Simulation summary

At the DFT-PBEsol level, the band of the Si-H stretch of SiH bonded to three Si (one mode per cell) at the reacting site after the step SiH3* → SiH* + H2(g) (at two bonded surface atoms (Si-SiH3 and Si-H)) on otherwise hydrogen-terminated Si(110) surface (1.3 nm² cell) (remark: not checked against measurements; the product may have lower forms) shows a surface-normal component of the infrared intensity per cell of 4.1 km/mol.
According to DFT-PBEsol, the band of the O-H stretch of hydrogen-bonded OH bonded to Hf and Si (one mode per cell) at the reacting site after the step O-H* + HfCl4 → O-HfCl3* + HCl on a-SiO₂ (4.1 OH/nm²) (1.5 nm² cell) (remark: not checked against measurements; one small patch, and a learned potential made the glass; the product may have lower forms; rough, from few k-points) has an IIR per cell (in-plane, x + y) of 1500 km/mol.